First-principles data

We ran r²SCAN+U on monoclinic Ag1 Co1 F5 (space group C2/c, no. 15) and found that its largest altermagnetic splitting is 0.11 eV, its mean altermagnetic splitting is 0.020 eV and its lead of the best altermagnetic order over the best other is 12.8 meV per magnetic atom.